An O atom (bonded to 2 In and 2 Ga at 1.83 to 2.39 Å) in a-InGaZnO4 (cooling rate 3 K/ps) (no defects, quench #6) was studied in r²SCAN with semicore states (remark: such values missed their lab check; a learned potential made the glass), where its quadrupole coupling C_Q of ¹⁷O equals -3.28 MHz.
An ordered monolayer of the phosphonic acid C6H6F9O3P (R-PO(OH)2 → RPO3H* + ½ H2, R = 1H,1H,2H,2H-perfluorohexyl) on pristine (111) facet of Rh (2.3 molecules/nm², 1 per cell) was studied in optB88-vdW on rev-vdW-DF2 geometries (remark: not checked against measurements; noisy by about 0.05 eV), where its work function of the uncoated surface equals 5.46 eV.
An ordered monolayer of the amine C8H19N (R-NH2 → RNH2*, R = octyl) on bare (110) surface of RuO2 (2.55 molecules/nm², 1 per cell) was studied in r²SCAN+rVV10 on rev-vdW-DF2 geometries (remark: this kind of calculation missed its lab check; r2SCAN+rVV10's magnetism here may be an artefact; such changes were mostly too negative; without spin, though the layer may be magnetic), where its change in work function on coating equals -1.75 eV.
Within PBEsol on r²SCAN+rVV10 geometries, an M-phase (P21/c) Hf0.5Zr0.5O2 (001) film with 6 layers of metal ions and vacuum on both sides (Hf/Zr alternating planes, 2×1 cell, bare surfaces, 2 In_Hf and 1 V_O per 53 Å² cell, dopants in the subsurface cation layer of the face whose vacuum level was lower before doping) (remark: the same calculation in r2SCAN+rVV10 missed its lab check; includes a lasting rearrangement of the host) is found to have a segregation energy from the film's middle (negative if favorable) of -0.212 eV per In.
The etch step (*Ge)2(*GeH)Ge• + HF(g) → (*Ge)2(*GeH)GeF + H(g) (the dangling bond taking F from HF) on (2×1) Ge(100) with one hydrogen atom chemisorbed on each atom of the surface dimers (in-plane cell area of 1.28 nm²) was studied in HSE06-D3(BJ)//r²SCAN+rVV10 (remark: not checked against measurements), where its reaction energy (from the separated reactants to the separated products) equals 1.17 eV.
Within harmonic transition-state theory on r²SCAN+rVV10//rev-vdW-DF2, the reaction Al(iPr-amd)I* → Al(iPr-amd)* + I* on Al/Cu-terminated θ-CuAl2(101) (iPr-amd: N,N'-diisopropylacetamidinate) (remark: the same calculation in rev-vdW-DF2 missed its lab check on barriers) is found to have a log10 of the forward rate constant in s⁻¹ (200 °C) of 12.6, a log10 of the forward rate constant in s⁻¹ (300 °C) of 12.9, a log10 of the forward rate constant in s⁻¹ (400 °C) of 13.1 and a log10 of the backward rate constant in s⁻¹ (300 °C, per site at unit coverages) of 13.1.
The etch step *La + *OH + HCl(g) → *La-Cl + H2O(g) (HCl turning OH into H2O) on hydroxylated hexagonal La2O3(0001), with 10.0 OH per nm² (1.20 nm² cell) was studied in HSE06-D3(BJ)//r²SCAN+rVV10 (remark: the surface has many forms, and lower ones may exist; the surface is metastable, as it has a lower form), where its calculated gap of the thin slab with its surface states (before the step) equals 4.35 eV, its highest occupied level of the slab (before the step, relative to vacuum) equals -5.24 eV, its lowest unoccupied level of the slab (before the step, relative to vacuum) equals -0.89 eV, its calculated gap of the thin slab with its surface states (after the step, with any gaseous product gone) equals 4.55 eV, its highest occupied level of the slab (after the step, with any gaseous product gone, relative to vacuum) equals -5.50 eV and its lowest unoccupied level of the slab (after the step, with any gaseous product gone, relative to vacuum) equals -0.96 eV.
Within DD-r²SCAN, a vacancy on the N sublattice complexed with O incorporated on the N sublattice (VN–ON) in β-Si3N4 (on N bonded to 3 Si at 1.73 Å on average and N bonded to 3 Si at 1.74 Å on average, magnetization 1 μB per cell at charge +1 and 0 μB per cell at charge 0) (remark: one charge is never the lowest (negative U); such values missed their lab check) is found to have a relaxation energy (charge +1, from the geometry of charge 0) of 1.06 eV, a Huang Rhys factor (charge +1, from the geometry of charge 0) of 19, an effective phonon energy (charge +1, along the +1/0 configuration coordinate) of 48 meV, a relaxation energy (charge 0, from the geometry of charge +1) of 1.17 eV, a Huang Rhys factor (charge 0, from the geometry of charge +1) of 19 and an effective phonon energy (charge 0, along the +1/0 configuration coordinate) of 54 meV.
Within r²SCAN with half a core hole, an O atom (neighbours Ga at 1.85 Å (which has 4 O), Ga at 1.85 Å (4 O), Ga at 1.89 Å (5 O)) in amorphous Ga-Zn-O with Ga:Zn = 5:1 (defect-free, melt-quenched sample 8, broadened by 1 eV, energy scale aligned to the experimental peak of ZnO) (remark: such values missed their lab check; a learned potential made the glass) is found to have an onset of the O K-edge absorption (where the cross-section reaches 0.25 Mb) of 533.53 eV, a centroid of the O K-edge absorption (over 528 to 548 eV) of 539.51 eV, a peak energy of the O K-edge absorption (1st of 3 peaks) of 535.7 eV, a peak energy of the O K-edge absorption (2nd of 3 peaks) of 538.7 eV and a peak energy of the O K-edge absorption (3rd of 3 peaks) of 542.0 eV.
gaseous WOCl4(AsH3) (name: (arsine)tetrachlorooxotungsten) was studied in G0W0@ωB97X-D3(BJ)//ωB97X-D3(BJ) (remark: not checked against measurements), where its binding energy of occupied level 13 (counted from the highest, with levels of like energy grouped) equals 21.8 eV, its binding energy of occupied level 14 (counted from the highest, with levels of like energy grouped) equals 24.9 eV, its binding energy of occupied level 15 (counted from the highest, with levels of like energy grouped) equals 25.5 eV and its binding energy of occupied level 16 (counted from the highest, with levels of like energy grouped) equals 29.3 eV.
Within HISS + one-dimensional multiphonon theory with HSE06 coupling, an oxygen divacancy (VO–VO) in alpha-quartz SiO2 (P3221) (total magnetic moment 1 μB for q = +1 and 0 μB for q = 0, metastable configuration at q = 0) (remark: one charge is never the lowest (negative U); other routes probably dominate; depends on where the coupling is taken; such values missed their lab check badly, and real capture can be far faster) is found to have a direct multiphonon capture cross-section at 300 K (electron capture at charge +1) of 3.1e-20 cm².
anatase TiO2 (I41/amd) with F on 1.56% of the O sites (9.1×10²⁰ cm⁻³) (periodic array of neutral dopants, at the undoped r2SCAN lattice, no spin-orbit coupling) was studied in TASK on r²SCAN geometries (remark: the same calculation in HSE06 missed its lab check), where its calculated change in the band gap on doping (between the host-like band edges) equals 0.089 eV.
An O atom (bonded to 2 In, 1 Ga and 1 Zn; 2.72 Å from the defect) at interstitial H (charge +1; as a hydroxyl; nearest metals Zn at 2.3 Å, In at 2.6 Å, In at 2.6 Å, In at 2.6 Å and In at 3.0 Å) in a-In–Ga–Zn–O with cation ratio In:Ga:Zn = 3:1:1 was studied in HSE06 on r²SCAN geometries (remark: such values missed their lab check; a learned potential made the glass; the structure isn't a minimum in HSE06; includes a lasting rearrangement of the glass), where its quadrupole coupling C_Q of ¹⁷O equals 2.15 MHz.
Within r²SCAN+rVV10, one Kr atom in a-Zr2Al2O7 (remark: not checked against measurements; a learned potential made the glass; in some cells the gas only turns or shifts at the saddle, or a lower path may be missing, or what the saddle joins is unconfirmed, or the barrier is only a lower bound for its path) is found to have a barrier to permeation (highest point of the easiest path through the glass, relative to the free gas, median over 5 cells) of 6.28 eV, a barrier to permeation with zero-point energy (highest point of the easiest path through the glass, relative to the free gas, median over 5 cells) of 6.31 eV, a barrier to diffusion (highest point of the easiest path through the glass, relative to the lowest site, median over 5 cells) of 4.43 eV and a barrier to diffusion with zero-point energy (highest point of the easiest path through the glass, relative to the lowest site, median over 5 cells) of 4.43 eV.
The recoil ejection of H from the surface of H-terminated Si(110) (one H per surface Si) after addition of 4.8 HCl per nm² (single trajectory, H bonded to 1 surface Si atom and 0.81 Å lower than the highest atom, given 4.299 eV of kinetic energy along the outward normal, 1.25 nm² supercell, T = 0 K) was studied in r²SCAN molecular dynamics, where its rise of the H (at 1.92 fs) equals 0.54 Å, its rise of the H (at 4.11 fs) equals 1.06 Å, its rise of the H (at 6.99 fs) equals 1.56 Å, its rise of the H (at 11.06 fs) equals 2.01 Å, its rise of the H (at 18.39 fs) equals 2.56 Å and its rise of the H (at 25.87 fs) equals 3.03 Å.
a Ge dangling bond (backed by three O) with added Cl near the interface of nitrided GeO2 on Ge(001) (5.1 Å into the amorphous GeO2 from interface 1) was studied in HISS (remark: one site in one model; the site was built around H, so may be tight; a lower structure may be missing; not checked against measurements), where its passivation reaction energy (negative if exothermic) exchanging atoms with Cl2 molecules (Fermi level at mid-gap of Ge) equals -2.62 eV and its passivation reaction energy (negative if exothermic) from HCl, releasing 1/2 H2 (Fermi level at mid-gap of Ge) equals -1.60 eV.